Computed values

formula & symmetry & case & functional & lowest optical phonon at the zone centre (negative if imaginary) [cm⁻¹] \\
\hline
ordered In$_{0.5}$Ga$_{0.5}$N & Cm & - & MACE-MPA-0 (machine-learned potential) & 84.05 \\
ordered InSe$_{0.75}$S$_{0.25}$ & R3m & uniaxial strain ε = -0.5% along [11-20] & rVV10 & 19.51 \\
L21 AlCo$_{2}$V & - & - & r²SCAN & 238.8 \\
SnZrSe$_{2}$Te$_{2}$ & P3m1 & - & r2SCAN+rVV10 & 21.07 \\